Calculated properties

With ωB97M-V/SMD//B3LYP-D4 with no outer waters, we obtain for aqueous [AsO2(C2O4)(OH)]²⁻ (distorted tetrahedral, singlet, ligand bound by 1 carboxyl O; ligand, in any protonation state: oxalate) an IAO net charge q(As) of 2.10 e, an intrinsic atomic orbital charge on the oxalate ligand of -1.54 e, a q$_{IAO}$(OH ligand) of -0.43 e, an IAO charge q(O$_{oxo}$), mean per ligand of -1.07 e and an IAO partial charge of the most positively charged hydrogen atom of 0.425 e.